DFT results

compound & space group & method & result \\
\hline
Cs$_2$Ac$_2$NpSe$_6$ & C2/m, No. 12 & r2SCAN+rVV10 & magnitude of the Np spin magnetic moment with spin-orbit coupling 2.90 Bohr magnetons \\
K$_5$Te$_3$ & I4/m, No. 87 & r2SCAN+rVV10 & nearest-neighbour Te–Te distance 2.81 angstrom; nearest-neighbour K–K distance 3.19 angstrom; first-neighbor distance r(K–Te) 3.40 angstrom \\
YCo2Ga2 & I4/mmm & DFT-r2SCAN & first-neighbor distance r(Co–Ga) 2.35 angstrom; first-neighbor distance r(Y–Co) 3.17 angstrom \\
HfFe$_5$ & F$\bar{4}$3m, No. 216 & DFT-r2SCAN & Hf atomic magnetic moment μ(Hf) -0.54 Bohr magnetons \\
AgZr$_3$N & Cmcm, orthorhombic & DFT-r2SCAN & Bader partial charge averaged over Zr sites 1.27 e; Bader partial charge averaged over Ag sites -1.79 e; Bader partial charge averaged over N sites -2.01 e \\
Cu$_3$NbTe$_3$Se & R3m, No. 160 & r2SCAN+rVV10 & formation enthalpy -0.39 eV per atom \\
Au2Sb & C2/m & DFT-r2SCAN & first-neighbor distance r(Au–Sb) 2.72 angstrom \\
CaYMg2 & Fm-3m & DFT-r2SCAN & first-neighbor distance r(Ca–Mg) 3.36 angstrom; first-neighbor distance r(Y–Mg) 3.36 angstrom \\
FrTlTe2 & I4/mcm & r2SCAN+rVV10 & effective mass of holes in the a–b plane 0.89 m0; hole mass parallel to the c-axis 0.88 m0 \\
(N$_2$H$_5$)(N$_5$) (hydrazinium pentazolate) & P2$_1$/c, No. 14 & r2SCAN+rVV10 shifted to the HSE06 gap & long-wavelength refractive index 1.66; high-frequency dielectric constant 2.75; RI at 589 nm 1.68; long-wavelength birefringence 0.145; 589 nm birefringence 0.152; Abbe number 56 \\
C$_8$H$_{20}$AlN$_3$ & P$\bar{1}$, No. 2 & DFT-HSE06 & computed minimum direct band gap 5.57 eV; computed E$_g$ (with SOC) 5.51 eV \\
C12H9ClMnN8 & P-1 & r2SCAN+rVV10 shifted to the HSE06 gap & n (λ = 589 nm, E at 42° to a) 1.69; refractive index at 589 nm for light polarized at 46° to b 2.09; refractive index at 589 nm for light polarized at 49° to b 2.28 \\
BaMn3As3 & P63/m & DFT-r2SCAN & free-carrier plasma frequency 0.80 eV; root-mean-square Fermi velocity 2.01 ×10⁵ m/s; ρλ 188 ×10⁻¹⁶ Ω m²; smallest intraband plasma frequency 0.52 eV; ω$_p$,max 1.18 eV; resistivity scaling figure of merit ρλ for the best axis 86.9 ×10⁻¹⁶ Ω m² \\
Sr$_3$Pd$_8$Cu & R3m, No. 160 & DFT-r2SCAN & L* value 78; redness (a*) 0.00; CIE 1976 b* coordinate 4; CIE 1976 a,b chroma 4 \\
BaBiCuTe$_3$ & P2$_1$/m, No. 11 & r2SCAN+rVV10 & ratio of bulk to shear moduli (K/G) 1.80; longitudinal speed of sound 3.06 km s⁻¹; transverse speed of sound 1.73 km s⁻¹; average sound velocity 1.92 km s⁻¹; Debye temperature θ$_D$ 178 K; glass limit of κ$_{lat}$ 0.35 W/m-K \\
C$_{18}$H$_{16}$N$_2$S$_3$ & C2/c, No. 15 & DFT-HSE06 & computed minimum direct band gap 4.32 eV; computed E$_g$ (with SOC) 4.31 eV \\